First-principles data

According to r2SCAN+rVV10, the reaction Si-H* + SiH2(NEt2)2 → Si-SiH2(NEt2)* + HNEt2 (ligand exchange on a hydrogen-ended surface) on Si(100)-(2×1):H, one H per surface dimer atom (surface cell area 1.18 nm²) (remark: crowded by its periodic images; the saddle covers only part of the step; the saddle may be that of another motion) has a zero-point correction to the activation barrier (from the adsorbed state) of 0.11 eV and a zero-point correction to the transition-state energy (relative to the separated reactants) of 0.11 eV.

At the rev-vdW-DF2 level, InSe (monolayer, freestanding) with an in-plane pair of adjacent V_Se defects shows a most stable charge with Fermi level in mid gap of 0.00 e.

According to DFT (r2SCAN), interstitial W in amorphous Ru72B28 (atom relaxed after insertion at the largest voids, unweighted mean over sites) (remark: a learned potential made the glass) has a Bader charge of W (at rest) of 1.01 e, a Bader volume of W (at rest) of 12.9 Å³, a magnetic moment of W (at rest) of 0.0 μB and a distance from W to its nearest atom (at rest) of 2.34 Å.

According to r2SCAN ΔSCF, a Zn atom (with a share of the trapped electrons; neighbours O at 1.87 and 1.93 Å; nearest metal In at 2.57 Å; 2.35 Å from the defect) at an O vacancy (charge 0; the missing O was bonded to 1 In, 1 Ga and 2 Zn; nearest metals Zn at 2.1 Å, Ga at 2.2 Å, In at 2.3 Å, Zn at 2.4 Å and Zn at 3.0 Å) in amorphous InGaZnO4 of low density (4.75 g/cm³) (remark: not checked against measurements; a learned potential made the glass) has a core-level Zn 2p binding-energy shift (relative to its element's mean in the defect-free film) of 0.05 eV.

At the transition-state theory on rev-vdW-DF2//r2SCAN+rVV10 level, the reaction MoF6 → MoF5* + F* on bare Cu(111) (0.88 nm² cell, gas at 10 Pa) (remark: this method missed its lab check on sticking probabilities) shows a Arrhenius activation energy of the reaction from the adsorbed state (250 °C) of 1.18 eV, a log10 of the rate constant of the reaction from the adsorbed state in s⁻¹ (250 °C) of 0.6, a log10 of the reverse rate constant in s⁻¹ (250 °C) of 10.8 and a log10 of the forward rate per site in s⁻¹, ignoring the reverse reaction (250 °C) of -3.6.

At the hybrid DFT (HSE06) level, Zn and Ta co-doped wurtzite AlN (25% and 12.5% of cation sites, respectively) (fully relaxed Al30Zn12Ta6N48 supercell, one special quasi-random structure) shows a static permittivity perpendicular to c (at fixed strain) of 9.47 and a static permittivity along c (at fixed strain) of 11.99.

At the r2SCAN ΔSCF on r2SCAN+rVV10 geometries level, a surface Mo atom (bonded to O and 10 Mo, and to O of the adsorbate; 1.1 Å below the adsorbate-free surface's top heavy atom) beside reacted AlMe2(OiPr) (split into C4H10AlO (on Mo and O) and CH3 (on Mo)) on Mo(110), with half a layer of O in threefold hollows (2×1) (coverage 0.89 per nm²) (remark: its lab check passed, but had no case like this; other products may be lower) shows a core-level Mo 3d5/2 binding energy (from the Fermi level, calibrated to one measured line) of 227.99 eV, a core-level Mo 3d5/2 binding-energy shift (relative to the substrate's own line) of 0.09 eV, an initial-state part of the Mo 3d5/2 shift (relative to the substrate's own line) of 0.26 eV and a final-state (screening) part of the Mo 3d5/2 shift (relative to the substrate's own line) of -0.17 eV.

According to LAK on r2SCAN geometries, a Zn atom (neighbours O at 1.89 and 1.90 Å; H at 1.73 Å; nearest metal Zn at 2.83 Å; 1.73 Å from the defect) with the most spin in its sphere at an O vacancy holding one H (charge 0; as H on metal; the missing O was bonded to 1 Ga and 3 Zn; nearest metals Zn at 1.8 Å, Ga at 1.9 Å, Zn at 2.2 Å, Zn at 2.7 Å and Zn at 3.5 Å) in non-crystalline In–Ga–Zn oxide with [In]:[Ga]:[Zn] = 1:3:6 (remark: not checked against measurements; a learned potential made the glass; it may ionize in a larger cell; the isotropic part lacks core polarization; this form is never the stable one in HSE06) has an isotropic ⁶⁷Zn hyperfine coupling of 269 MHz, a principal ⁶⁷Zn hyperfine value (smallest in size) of 256 MHz, a principal ⁶⁷Zn hyperfine value (middle in size) of 258 MHz and a principal ⁶⁷Zn hyperfine value (largest in size) of 291 MHz.

According to transition-state theory on ωB97M-V//r2SCAN+rVV10, the ligand transfer F* + Ga(NMe2)3 → NMe2* + GaF(NMe2)2, which hands NMe2 to a top Hf atom (originally bonded to 5 F and 1 O) on a-HfO2 with 6.7 F/nm² (surface unit cell of 1.19 nm²) (remark: r2SCAN+rVV10 missed its lab check on barriers; a higher saddle may lie on the way; a lower path may exist; one patch of a glass that a learned potential made; the products lie above the transition state; the surface is metastable, as it has a lower form) has a log10 of the rate constant of crossing the barrier in s⁻¹ (from the adsorbed state, 150 °C) of -9.7, a log10 of the rate constant of crossing the barrier in s⁻¹ (from the adsorbed state, 250 °C) of -5.3 and a log10 of the rate constant of crossing the barrier in s⁻¹ (from the adsorbed state, 350 °C) of -2.3.

At the DFT (r2SCAN) level, wurtzite AlN alloyed with Gd at 25% of the cation sites (fully relaxed Al36Gd12N48 supercell, one special quasi-random structure) (remark: the same calculation in r2SCAN+rVV10 missed its lab check) shows an optical permittivity perpendicular to c of 5.13 and an optical permittivity along c of 5.20.

At the r2SCAN+rVV10 level, polar orthorhombic (Pca21) ZrO2 with Mg on 3.12% of the cation sites and compensating vacancies on 1.56% of the O sites (zero external stress, one Zr31MgO63 SQS supercell, one domain, index 1 for the long axis and 3 for the polar axis, pointing along P relative to fluorite) (remark: not checked against measurements) shows an elastic constant C11 of 357 GPa, an elastic constant C22 of 375 GPa, an elastic constant C33 of 374 GPa, an elastic constant C23 of 124 GPa, an elastic constant C13 of 107 GPa and an elastic constant C12 of 139 GPa.

According to hybrid DFT (HSE06), interstitial H in θ-Al2O3 [C2/m] (charge 0, spin 1/2, about Cs symmetry, nucleus: O with 3 Al at 1.77 to 1.87 Å, 2.21 Å from the atom with the most spin, mean of 2 alike) (remark: this charge is never the stable one) has an isotropic ¹⁷O hyperfine coupling a of -38.6 MHz, an axial ¹⁷O hyperfine coupling b (A∥ = a + 2b) of -7.32 MHz, a quadrupole coupling eQVzz/h of ¹⁷O of 2.93 MHz, a field-gradient asymmetry η of 0.13, a net spin on the atom (in its Voronoi cell) of 0.041 electrons and a net s spin on the atom (in its PAW sphere) of 0.005 electrons.

At the r2SCAN ΔSCF on r2SCAN+rVV10 geometries level, a surface Si atom (bonded to 3 O, and to O of the adsorbate; 1.8 Å below the adsorbate-free surface's top heavy atom) beside the adsorbed product of the step OH* + MeSO3H → O3SMe* + H2O on amorphous SiO2 surface with OH at an areal density of 4.1 nm⁻² (surface concentration Γ = 0.69 nm⁻²) (remark: its lab check passed, but had no case like this; one small patch, and a learned potential made the glass; the surface is metastable, as it has a lower form; the product may have lower forms) shows a core-level Si 2p3/2 binding energy (from the vacuum level of the adsorbate-free surface, calibrated to one measured line) of 109.35 eV, a core-level Si 2p3/2 binding-energy shift (relative to the substrate's own line) of 0.50 eV, an initial-state part of the Si 2p3/2 shift (relative to the substrate's own line) of 0.44 eV and a final-state (screening) part of the Si 2p3/2 shift (relative to the substrate's own line) of 0.06 eV.

According to rev-vdW-DF2 on r2SCAN+rVV10 geometries, a single V atom on free-standing graphene with a mono-H-terminated divacancy (4 rim atoms, one H each) (remark: not checked against measurements; assumes that the spin changes freely; leaving the opening costs more) has a barrier to pass through the sheet from where it lands of 0.86 eV.

At the ωB97M-V/C-PCM//B3LYP-D4 level, the aqueous B(OH)2-OB(OH)2 + HF2⁻ reaction (B–O cleavage, B2O3 cluster model) (associative attack at 1 molar etchant, with 3 more water molecules included explicitly) (remark: this method missed its lab check; the change with temperature is unreliable) shows a log10 of the Eyring rate per bond in s⁻¹ (80 °C, 1 mol/L of etchant) of 2.7.

According to HSE06 on r2SCAN geometries, an O atom (bonded to 3 In and 1 Zn; 2.76 Å from the defect) at interstitial H (charge -1; as a hydroxyl; nearest metals In at 2.5 Å, In at 2.7 Å, Zn at 2.7 Å, In at 2.8 Å and Ga at 3.0 Å) in non-crystalline In–Ga–Zn oxide with [In]:[Ga]:[Zn] = 2:1:1 (remark: such values missed their lab check; a learned potential made the glass; metals trap two of the electrons, and in HSE06 such forms are almost never as stable as charge +1; includes a lasting rearrangement of the glass) has a quadrupole coupling C_Q of ¹⁷O of 3.25 MHz.

According to r2SCAN with HSE06 band edges, Sr on C's site in 4H-SiC [P63mc] (on the 2a site with 4 Si neighbours at a mean 1.89 Å, with the pure elements as reservoirs) (remark: not converged with the cell's size; an unsure finite-size correction; not checked against measurements) has a formation energy with Fermi level in mid gap of 10.76 eV and a most stable charge with Fermi level in mid gap of 3 e.

At the harmonic transition-state theory on RPBE//rev-vdW-DF2 level, the reaction BC* → B* + C* on Si-terminated MnP-type RhSi(011) (axes b < a < c) (remark: only an estimate, as no saddle converged) shows a log10 of the forward rate constant in s⁻¹ (200 °C) of -6.0, a log10 of the forward rate constant in s⁻¹ (300 °C) of -2.7, a log10 of the forward rate constant in s⁻¹ (400 °C) of -0.3 and a log10 of the backward rate constant in s⁻¹ (300 °C, per site at unit coverages) of 6.3.

At the r2SCAN+rVV10 level, polar orthorhombic (Pca21) ZrO2 with Sr on 3.12% of the cation sites and compensating vacancies on 1.56% of the O sites ((001) film biaxially strained by +1%, one Zr31SrO63 SQS, P reversal in 32 f.u., lowest path found, path unconstrained) (remark: not checked against measurements) shows a switching barrier of 30.4 meV per formula unit.

According to r2SCAN+rVV10//rev-vdW-DF2, the dissociation of adsorbed ScBr3 into adsorbed ScBr2 and Br on the Al/Sc-terminated Al3Sc(111) surface (remark: this method puts whole depositions too far uphill) has a reaction energy (each species adsorbed separately) of 0.68 eV.

At the HISS level, an O vacancy near the interface of SiO2 on the polar faces of 4H-SiC (5.2 Å into the amorphous SiO2 from interface 1, the Si face, (0001), of 4H-SiC against SiO2, total charge 0, reaction: Si-Si + HF → Si-F + H-Si) (remark: one path at one site in one model; not checked against measurements) shows an energy of the initial state relative to the neutral site alone and HF in the gas of -0.11 eV, an energy of the transition state relative to the neutral site alone and HF in the gas of 1.52 eV and an energy of the final state relative to the neutral site alone and HF in the gas of -2.75 eV.

At the DFT (r2SCAN) level, polar orthorhombic (Pca21) ZrO2 ((011) film at -2% biaxial strain, single domain, axis 1 the long one and 3 along the polarization as counted from fluorite) (remark: not checked against measurements) shows an elastic constant C44 of 86 GPa, an elastic constant C55 of 95 GPa and an elastic constant C66 of 134 GPa.

At the DFT (r2SCAN) level, A15 Zr3Au shows a lattice constant a of 5.509 Å. As measured, Zr3Au (Pm-3n) has a = 5.482 Å (A15).

According to RPBE on rescaled rev-vdW-DF2 geometries, Ru in place of one W atom 4.4 Å below the W(110) surface (remark: the same calculation in rev-vdW-DF2 missed its lab check on pure metals) has a substitution energy (Ru taken from solid Ru, W returned to solid W) of 0.76 eV.

According to RPBE, Th at the coincidence interface of Ir(111) with TiN(001) (one solute atom per 1.02 nm², matched at 16:11 surface cells, rotated by 4.3°, TiN strained by 3.6% and 0.3%) (remark: the same calculation in r2SCAN missed its lab check; an idealized interface, with no sites tried inside the TiN) has a Rice-Wang change in the work of separation per solute atom (negative if embrittling) (solute on the TiN fracture surface) of 3.32 eV.

At the hybrid DFT (HSE06) level, monoclinic (P21/c) HfO2 with La on 12.5% of the cation sites and compensating vacancies on 3.12% of the O sites, with the dopants clustered on neighbouring sites (Hf28La4O62 supercell, cell shape and volume relaxed to zero stress) (remark: not checked against measurements; the monoclinic phase is strongly distorted) shows a shortest edge of the pseudocubic cell of 5.191 Å, a middle edge of the pseudocubic cell of 5.211 Å and a longest edge of the pseudocubic cell of 5.379 Å.

At the DFT (LDA) level, a superlattice built from repeated rutile TiO2/SiO2 (101) bilayers (1 and 3 cation planes in turn, stress-free, space group P21, the ideal rutile cell's axes, single domain at 0 K and fixed strain) (remark: the same calculation in r2SCAN+rVV10 missed its lab check; functionals disagree on how polar it is; the cell is polar, so this may be a frozen ferroelectric's response; undoped rutile TiO2 comes out much too soft) shows a permittivity between fields of ±1 MV/cm (normal to the layers) of 15.8, a polarization induced by 1 MV/cm (normal to the layers) of 1.31 μC/cm² and an energy density stored at 1 MV/cm (normal to the layers) of 0.65 J/cm³.

At the ωB97M-V/SMD//B3LYP-D4 level, the aqueous oxidation of the Si-Si bond of SiF3-SiH3 (a cluster model of silicon) by HO2⁻ (3 further explicit waters, etchant at 1 mol/L, multistep oxidation) (remark: this method missed its lab check) shows an electronic energy of the reactant complex relative to the separated reactants of -36.2 kJ/mol, an electronic energy of the first intermediate relative to the separated reactants (adduct) of -51.1 kJ/mol, an electronic energy of the second transition state relative to the separated reactants (2 H transfers) of -47.1 kJ/mol, an electronic energy of the second intermediate relative to the separated reactants (adduct) of -134.5 kJ/mol, an electronic energy of the third transition state relative to the separated reactants (Si-O forms and 3 H transfers) of -60.8 kJ/mol and an electronic energy of the third intermediate relative to the separated reactants (adduct) of -105.2 kJ/mol.

According to HSE06 (relaxed in HSE06), a-Ga2O3:F_i (site where it relaxes to a fluoride ion in charge state -1, F coordinated to two Ga atoms at 1.83 and 2.23 Å, EF at the CBM, relative to ½F2) (remark: a learned potential made the glass; not checked against measurements; one site in one model) has a formation energy (charge -1) of -4.03 eV.

According to r2SCAN+rVV10, the etch step *RuOF2 + *F → RuOF3(g) (the Ru is an adatom, and takes F from the terrace) on Ru(0001) with 4.0 F per nm² on its terrace (1.01 nm² cell) (remark: not checked against measurements; other bonds change too) has an activation barrier of 0.51 eV and a reverse barrier (from the adsorbed products) of 0.42 eV.

At the B2GP-PLYP-D3(BJ)//ωB97X-D3(BJ) level, gaseous Mn(MeCp)(CO) (name: carbonyl(methylcyclopentadienyl)manganese) (remark: not checked against measurements; spin-contaminated) shows a vertical ionization energy of 6.14 eV, an adiabatic electron affinity of 0.47 eV and an anion vertical detachment energy of 0.70 eV.

At the DFT (r2SCAN) level, an O atom (bonded to 2 Ga and 1 Zn at 1.85 to 1.95 Å) (the lower in coupling of 2 such) in amorphous Ga-Zn oxide (Ga:Zn = 1:1) (defect-free, quenched sample 1) (remark: such values missed their lab check; a learned potential made the glass) shows a quadrupole coupling C_Q of ¹⁷O of -3.06 MHz and a field-gradient asymmetry η of 0.75.